formula; space group; functional; remark; result
interface of In0.5625Al0.0625Ga0.375As with InP, coherently strained to (001)-oriented InP; -; HSE06 + SOC; -; "electron barrier from In0.5625Al0.0625Ga0.375As into InP 0.272 eV; hole barrier from In0.5625Al0.0625Ga0.375As into InP 0.421 eV; calculated band gap of In0.5625Al0.0625Ga0.375As 0.691 eV; calculated band gap of InP 1.38 eV"
Au (100) [Fm-3m]/FeF2 (001) [P42/mnm] junction; -; r2SCAN+rVV10; -; "minimum interfacial distance 2.64 Å; potential step due to the interface dipole 1.48 eV"
MoB (001) [I41/amd]/SnF3 (100) [Fm-3m] junction; -; r2SCAN+rVV10; this method failed a lab check: work of separation; work of interfacial separation 0.434 J m⁻²
Fm-3m Cu(100) on I4/mmm Y2BiO2(103); -; r2SCAN+rVV10; -; "work of interfacial separation 1.60 J m⁻²; minimum interfacial distance 2.05 Å; contact potential difference Φ(Cu) − Φ(Y2BiO2) 0.944 eV"
Be2HfF8; P-4n2; DFT-r2SCAN; -; average volume per atom 12 Å^3/atom
interface of CdSe with CdMgTe (25% Cd), coherently strained to (001)-oriented CdSe0.5Te0.5; -; HSE06 + SOC; -; "electron barrier from CdSe into Cd0.25Mg0.75Te 1.43 eV; hole barrier from CdSe into Cd0.25Mg0.75Te -0.196 eV; calculated band gap of CdSe 1.24 eV; calculated band gap of Cd0.25Mg0.75Te 2.47 eV"
PbF2 (111) [Fm-3m] deposited on Bi2Se3 (0001) [R-3m]; -; r2SCAN+rVV10 with HSE06 band edges; -; "hole barrier from PbF2 into Bi2Se3 -1.59 eV; electron barrier from Bi2Se3 into PbF2 3.62 eV"
Au (111) [Fm-3m]/Cs2TeCl6 (111) [Fm-3m] junction; -; r2SCAN+rVV10; this method failed a lab check: work of separation; work of interfacial separation 0.370 J m⁻²
RbF (100) [Fm-3m]/CaS (100) [Fm-3m] junction; -; r2SCAN+rVV10; -; "work of interfacial separation 0.644 J m⁻²; minimum interfacial distance 2.56 Å; potential step due to the interface dipole -2.70 eV"
Co2FeAl (110) [Fm-3m]/CaSnO3 (001) [Pnma] junction; -; r2SCAN+rVV10; this method failed a lab check: work of separation; work of interfacial separation 2.31 J m⁻²
Pm-3m SrMg(100) on Fm-3m CaO(100); -; r2SCAN+rVV10; -; "minimum interfacial distance 2.06 Å; potential step due to the interface dipole 2.19 eV"
ordered Ir2ZnGa0.5Al0.5; P4/mmm; DFT-r2SCAN; -; E_f -0.5 eV/atom
Sb (0001) [R-3m]/NaCl (100) [Fm-3m] junction; -; r2SCAN+rVV10; this method failed a lab check: work of separation; work of interfacial separation 0.223 J m⁻²
GaP (111)B [F-43m] deposited on AgScSe2 (10-10) [P-3m1]; -; r2SCAN+rVV10 with HSE06 band edges; -; "hole barrier from GaP into AgScSe2 -0.736 eV; electron barrier from AgScSe2 into GaP 0.126 eV"
VN on InAlAs2(110); -; r2SCAN with HSE06 band edges; "this method failed a lab check: a barrier's change between two contacts on one III–V crystal; this method failed a lab check: a barrier's change between two nitrides or other such compounds on Si or Ge"; "Schottky barrier height for electrons 0.675 eV; Schottky barrier height for holes 0.685 eV"
Pt (100) [Fm-3m]/ZrO2 (001) [P42/nmc] junction, lattice match 2; -; r2SCAN+rVV10; this method failed a lab check: work of separation; work of interfacial separation 1.50 J m⁻²